{"compound": "InAu8", "space_group": "C2/m, No. 12", "system": "neutral interstitial H, 27-atom cell", "method": "GGA-PBEsol", "maximum host-atom displacement Δr_max [Å]": 0.120}